First-principles data

We ran PET-OMat-S (machine-learned potential) on Hf4NiSi in No. 124 (remark: without LO-TO splitting) and found that its maximum zone-center phonon frequency (no LO-TO splitting) is 326 cm⁻¹. We ran DFT-PBEsol on HfAuAg in No. 123 (remark: without LO-TO splitting) and found that its maximum zone-center phonon frequency (no LO-TO splitting) is 162 cm⁻¹. When Ta8V in No. 139 is calculated with PET-OMat-S (machine-learned potential) (remark: without LO-TO splitting), the maximum zone-center phonon frequency (no LO-TO splitting) is 188 cm⁻¹. When AuCu5Sn6 in No. 162 is calculated with PET-OMat-S (machine-learned potential) (remark: without LO-TO splitting), the maximum zone-center phonon frequency (no LO-TO splitting) is 223 cm⁻¹.